| Formula | Symmetry | Method | per-atom electron population of the occupied Ru(4d) states | Band center ε_4d − E_F of occupied Ru states [eV] | per-atom electron population of the occupied Pt(5d) states | Band center ε_5d − E_F of occupied Pt states [eV] | per-atom electron population of the occupied In(5s) states | Band center ε_5s − E_F of occupied In states [eV] |
|---|---|---|---|---|---|---|---|---|
| Sr2RuPtIn4 | Amm2 | r²SCAN | 7.7 | -1.44 | 9.2 | -3.19 | 1.3 | -5.59 |